DFT results

According to r2SCAN+rVV10, Hf0.5Zr0.5O2:In (Pca2₁, 12.5% cation-site substitution, 3.12% of O sites vacant for charge balance) (zero stress, single Hf14Zr14In4O62 SQS, homogeneous polarization switching via Pbcm, O ions crossing the cation planes) (remark: this method missed its lab check; real films switch at far lower fields) has an intrinsic coercive field from the maximum slope of the switching path, forward of 19.0 MV/cm and a homogeneous-switching coercive field from the path's steepest slope, backward of 19.5 MV/cm.